Calculated properties

Calculations on NiYGe2 (Cmcm, #63) (ε_biax = +3% in the (010) plane, all other strains zero) with PET-OMAD-S (machine-learned potential) yield a strain-induced change in total energy of 19.27 meV/atom and an average of the two in-plane principal stresses (tension taken as positive) of 5.609 GPa.
With OFR2, we obtain for MnP-type NiSi (Pnma, #62) (sheared by +1.8% between the [001] and [100] axes) an electronic DOS in a window of about ±0.2 eV centered on the Fermi energy of 0.276 states/eV per atom, a strain-induced change in total energy of 1.737 meV/atom and a shearing stress (τ) of 2.594 GPa.
Calculations on SrMg2Ta2O8 (R3m) with PBE0 yield a calculated band gap of 5.72 eV.
With r2SCAN meta-GGA, we obtain for fct PtCo a calculated band gap of 0.00 eV. In the lab, PtCo (phase not stated) shows a band gap of 0 eV (metallic, no gap).